DFT results

According to r²SCAN, Li3GaSiO5 (Pna2_1) (at 300 K) has a lattice thermal conductivity along the a axis within a single 100 nm grain of 6.4 W/mK, a lattice thermal conductivity κ_L of an individual 100 nm crystallite along the b axis of 4.1 W/mK and a κ_L along c in a single 100 nm grain of 8.8 W/mK.
According to r2SCAN+SOC, free carriers (electrons) in chalcopyrite zinc tin phosphide (I-42d) has an absolute Seebeck coefficient S(T = 300 K) at doping level N = 1e+18 cm⁻³ of -216 μV/K, an absolute Seebeck coefficient S(T = 300 K) at doping level N = 1e+19 cm⁻³ of -113 μV/K, an absolute Seebeck coefficient S(T = 300 K) at doping level N = 1e+20 cm⁻³ of -106 μV/K and an absolute Seebeck coefficient S(T = 300 K) at doping level N = 1e+21 cm⁻³ of -54 μV/K.